formula  symmetry  system  functional  remark  result
silanol-terminated SiO<sub>2</sub> (α-cristobalite, (101) face) with 4.9 single ≡Si–OH sites per nm²  -  C atom (in C2H6O2Si; bonded to 3 H and O; one of 2 alike) of the adsorbed product of the step O-Si(nPr)(OMe)2* + H → O-Si(OMe)2* + C3H8 (earlier: Si(nPr)(OMe)3 binds at O-H and loses OMe as MeOH), coverage 0.61 × 10¹⁴ cm⁻²  r2SCAN ΔSCF on r2SCAN+rVV10 geometries  not checked against measurements; the product may have lower forms  core-level C 1s binding-energy shift (relative to C bonded to 3 H and O in gaseous Si(nPr)(OMe)3, a mean over 3 such atoms) 0.24 eV; initial-state part of the C 1s shift (relative to C bonded to 3 H and O in gaseous Si(nPr)(OMe)3, a mean over 3 such atoms) 0.88 eV; final-state (screening) part of the C 1s shift (relative to C bonded to 3 H and O in gaseous Si(nPr)(OMe)3, a mean over 3 such atoms) -0.64 eV
near-interface V_P-F defect in a pseudomorphic In<sub>0.5</sub>Ga<sub>0.5</sub>As/InP(001) heterostructure  -  2.3 Å from interface 1 on the InP side  TASK  one site in one model; one charge is only metastable; includes a wider rearrangement of the stack; its depth differs with its charge; the same calculation in HSE06 missed its lab check  defect transition level (0/-1) above E<sub>V</sub> of In<sub>0.5</sub>Ga<sub>0.5</sub>As 1.28 eV; defect transition level (0/-2) above E<sub>V</sub> of In<sub>0.5</sub>Ga<sub>0.5</sub>As 1.20 eV; defect transition level (-1/-2) above E<sub>V</sub> of In<sub>0.5</sub>Ga<sub>0.5</sub>As 1.11 eV
gas-phase ligand metathesis V(N(CH<sub>3</sub>)<sub>2</sub>)4 + AlH<sub>3</sub> → VH(N(CH<sub>3</sub>)<sub>2</sub>)3 + AlH<sub>2</sub>(N(CH<sub>3</sub>)<sub>2</sub>)  -  -  transition-state theory with Eckart tunneling on PBE0-D3(BJ)//ωB97X-D3(BJ)  not checked against measurements; overstated, as the saddle lies below the reactants; the pair may be trapped as a complex  log10(k<sub>∞</sub>/cm³ molecule⁻¹ s⁻¹) at 100 °C -10.8; log10(k<sub>∞</sub>/cm³ molecule⁻¹ s⁻¹) at 200 °C -11.2; log10(k<sub>∞</sub>/cm³ molecule⁻¹ s⁻¹) at 300 °C -11.4; log10(k<sub>∞</sub>/cm³ molecule⁻¹ s⁻¹) at 400 °C -11.5
fluorinated m-HfO<sub>2</sub>(001) with 7.6 bridging F nm⁻², plus 0.9 nm⁻² O → 2 F replacements  -  recoil ejection of HfF4 from the surface, kick along the outward normal to the entire HfF<sub>4</sub> group with the ligands it shares with neighbours, 3 Hf–O and 3 F–Hf surface bonds, Hf 1.70 Å beneath the top atom, cell area 1.06 nm², 0 K  r²SCAN  not checked against measurements  frozen-geometry removal energy E<sub>rem</sub> of neutral HfF<sub>4</sub> 11.44 eV
S-for-Si substitution at one site in the top plane of the Si-terminated C49-TiSi<sub>2</sub>(021) surface  -  axes a < c < b  r2SCAN+rVV10 on rescaled rev-vdW-DF2 geometries  the same calculation in rev-vdW-DF2 missed its lab check on pure metals; the real surface would probably be partly covered by its own adatoms  S_Si defect formation energy with chemical potentials from gas-phase H<sub>2</sub>S minus H<sub>2</sub> for S and the elemental solid for Si -1.70 eV; energy of segregation from the corresponding site 5.4 Å deep to this site (negative if favorable) -2.08 eV
P63mc phase of GaN incorporating 1.2×10²¹ Mn atoms per cm³ in place of 2.78% of its Ga atoms  -  neutral dopants in a periodic supercell, lattice constants fixed at the undoped r2SCAN values, 3m site symmetry, without SOC  LAK on r2SCAN geometries  not checked against measurements  total magnetization per dopant atom 4 μ_B; local spin moment m_Mn 3.72 μ_B; contribution of Mn's neighbours to the magnetic moment -0.05 μ_B
wurtzite gallium mononitride  -  Cd-Zn pair (Cd<sub>Ga</sub>–Zn<sub>Ga</sub>), lowest-energy configuration for each charge state  DD-r2SCAN  not checked against measurements  algebraically smallest eigenvalue of P<sub>ij</sub>, the elastic dipole tensor, in the 0 charge state (positive if the crystal expands) 9.4 eV; median of the three elastic dipole tensor eigenvalues for the defect with charge 0 (positive when the crystal tends to expand) 12.2 eV; P<sub>1</sub> in the 0 charge state (elastic dipole principal values ordered P<sub>1</sub> ≥ P<sub>2</sub> ≥ P<sub>3</sub>, positive for dilatation of the crystal) 17.8 eV
amorphous InGaO_x (In/Ga = 2/1)  -  In atom (bonded to 6 O; 2.50 Å from the defect) at an O vacancy holding two H (charge +2; as one H on metal and a hydroxyl; the missing O was bonded to 4 In; nearest metals In at 2.1 Å, In at 2.2 Å, In at 2.5 Å, In at 2.6 Å and Ga at 3.6 Å)  r²SCAN  not checked against measurements; a learned potential made the glass; without the cell's charged background, about 0.2 eV higher per unit of positive charge; with the core hole its sign may differ  initial-state In 1s binding energy relative to the average for indium in the defect-free film 0.34 eV; initial-state In 1s core-level shift (CLS) from the same atom's binding energy in the pristine structure 0.37 eV
amorphous InGaO_x (In/Ga = 3/1)  -  O atom (bonded to 4 In; to 3 In without the defect; 3.58 Å from the defect) at interstitial H (charge -1; as a hydroxyl; nearest metals In at 2.6 Å, In at 2.6 Å, In at 2.9 Å, In at 3.2 Å and In at 3.5 Å)  HSE06 on r2SCAN geometries  such values missed their lab check; a learned potential made the glass; metals trap two of the electrons, and in HSE06 such forms are almost never as stable as charge +1  ¹⁷O quadrupolar coupling constant C_Q 1.66 MHz
3C-SiC  F-43m  Al on Si's site next to B on Si's site, in its lowest form at each charge  r²SCAN  not checked against measurements  relaxation volume ΔV<sub>rel</sub> of the 0 charge state -1.6 Å3; lower bound over defect orientations of the formation energy change per unit tensile biaxial strain in the (001) plane, defect charge 0 17 meV/%; (dE_f/dε_∥)_max over orientations, (001) biaxial strain, tension positive, q = 0 59 meV/%; lowest slope of formation energy vs. tensile strain among defect orientations, uniaxial stress along [110], charge 0 5 meV/%; strain sensitivity of the defect formation energy under [110] uniaxial tensile stress, signed maximum over orientations (q = 0) 58 meV/%
transfer of one hydrogen atom from H<sub>2</sub>O* to the surface, leaving OH*, on Ru(10-15) initially covered with 1.8 Cp rings/nm²  -  surface cell area 1.69 nm²  harmonic transition-state theory on RPBE//rev-vdW-DF2  -  base-10 logarithm of the forward reaction rate constant in s⁻¹ at 200 °C 6.7; base-10 logarithm of the forward reaction rate constant in s⁻¹ at 300 °C 7.7; base-10 logarithm of the forward reaction rate constant in s⁻¹ at 400 °C 8.4; 300 °C reverse rate constant per site at unit coverages, log10(k/s⁻¹) -0.1
B1 magnesium monoxide  -  Na-H pair (Na<sub>Mg</sub>–H<sub>i</sub>), charge -1, spin 1/2, about C3v symmetry, nucleus: Na with 1 H at 1.84 Å and 6 O at 2.18 to 2.30 Å, part of the defect, 1.84 Å from the atom with the most spin  r2SCAN on HSE06 geometries  this charge is never the stable one; the isotropic part lacks core polarization  isotropic ²³Na HFCC 2.69 MHz; anisotropic ²³Na hyperfine constant b (A∥ = a + 2b) 4.30 MHz